DFT results

crystal, space group, case, method, remark, result
Ge3Si3N8, Cc, +1.5% biaxial strain in the (001) plane, MACE-MPA-0 (machine-learned potential), -, "energy relative to the unstrained cell 5.933 meV/atom; mean in-plane stress, positive in tension 5.340 GPa"
In3GaP3As, R3m, +2% biaxial strain in the (0001) plane, MACE-MPA-0+D3(BJ) (machine-learned potential), -, "energy relative to the unstrained cell 7.994 meV/atom; mean in-plane stress, positive in tension 2.484 GPa"
A15 Mo3Pt, -, -1% isotropic strain within the (111) plane, PET-MAD-S 1.6 (machine-learned potential), -, "energy relative to the unstrained cell 2.591 meV/atom; mean in-plane stress, positive in tension -2.610 GPa"
SnSb (tin antimonide), Pmna, "-3% (001) biaxial strain, out-of-plane dimension fixed", SevenNet-l3i5 (machine-learned potential), -, "energy relative to the unstrained cell 17.99 meV/atom; mean in-plane stress, positive in tension -3.682 GPa"
ordered WS1.5Se0.5, -, "two-dimensional structure, uniaxial strain ε_xx = +4%, x ∥ shortest lattice vector", GFN1-xTB (tight binding), -, "energy relative to the unstrained cell 14.81 meV/atom; uniaxial stress, positive in tension 3.745 N/m"
Si2CGe, I-42d, -0.75% isotropic strain within the (100) plane, DFT-PBEsol, -, "energy relative to the unstrained cell 1.469 meV/atom; mean in-plane stress, positive in tension -1.908 GPa"
AgInBr2, P-3m1, +3% isotropic strain within the (0001) plane, DFT-PBE, -, "energy relative to the unstrained cell 4.176 meV/atom; mean in-plane stress, positive in tension 0.784 GPa"
Nb2O5 (niobium(V) oxide), Cmmm, -1.2% [100] uniaxial strain, DFT-PBE, -, "energy relative to the unstrained cell 1.366 meV/atom; uniaxial stress, positive in tension -2.587 GPa"
Fe2Co3PtNi6, Pm, -2% isotropic strain within the (010) plane, EAM (force field), -, "energy relative to the unstrained cell 5.089 meV/atom; mean in-plane stress, positive in tension -3.875 GPa"
R8 germanium, -, +2.4% isotropic strain within the (0001) plane, GFN1-xTB (tight binding), -, "energy relative to the unstrained cell 9.285 meV/atom; mean in-plane stress, positive in tension 2.653 GPa"
WMo2, Fmmm, +1.5% isotropic strain within the (001) plane, EAM (force field), -, "energy relative to the unstrained cell 10.28 meV/atom; mean in-plane stress, positive in tension 6.767 GPa"
SnSi11, C222, +1.6% isotropic strain within the (001) plane, DFT-r2SCAN, doubtful, energy relative to the unstrained cell 5.358 meV/atom